First-principles data

## amorphous InGaZnO4, Ga atom (bonded to 4 O; 2.93 Å from the defect) at an O vacancy holding two H (charge 0; as two H on metals; the missing O was bonded to 2 In and 1 Ga; nearest metals In at 2.0 Å, Ga at 2.0 Å, In at 2.9 Å, Ga at 3.6 Å and Ga at 3.9 Å)
DFT-r2SCAN results
remark: not checked against measurements; a learned potential made the glass; includes a lasting rearrangement of the glass; with the core hole its sign may differ
initial-state gallium 1s core-electron binding energy minus its mean value in the film without defects: -0.29 eV
ΔEB(Ga 1s, initial state) with respect to the same site in the defect-free cell: 0.18 eV